Computed values

- Cs2RbYBr6 (P21/c, No. 14): r²SCAN+rVV10 magnetic moment 0.00 μ_B/atom
- Th3NbInSn4 (Cmcm): r2SCAN magnetic moment 0.00 μ_B/atom
- Ba2CrRuO6 (P-6m2, No. 187): r²SCAN+U magnetic moment 0.00 μ_B/atom
- Zr2Al4C5 (R-3m, No. 166): r2SCAN magnetic moment 0.00 μ_B/atom
- Na4Ti3O6 (R-3m): r2SCAN (remark: the magnetic order is undecided) magnetic moment 0.08 μ_B/atom
- manganic fluoride (C2/m, No. 12): r²SCAN+U magnetic moment 1.00 μ_B/atom
- Mn4F11 (P1): r²SCAN+U+rVV10 (remark: the magnetic order is undecided) magnetic moment 0.00 μ_B/atom
- AgF4 (R-3m, No. 166): PBE magnetic moment 0.05 μ_B/atom
- Ba2LaNbO6 (P21/c): r2SCAN magnetic moment 0.00 μ_B/atom
- WTcCl6 (C2, No. 5): r²SCAN+U+rVV10 magnetic moment 0.00 μ_B/atom
- MnFeB (Ima2): r2SCAN magnetic moment 1.60 μ_B/atom
- Cs4SnBr6 (R-3c, No. 167): r²SCAN+rVV10 magnetic moment 0.00 μ_B/atom
- La2MnRuO6 (R-3): r²SCAN+U magnetic moment 0.30 μ_B/atom
- iodine(V) oxide (C2, No. 5): r²SCAN+D4 magnetic moment 0.00 μ_B/atom
- Li7Ge2O6F3 (P-31m, No. 162): r²SCANh magnetic moment 0.00 μ_B/atom
- cobalt dibromide (I-42d, No. 122): r²SCAN+U+rVV10 magnetic moment 0.00 μ_B/atom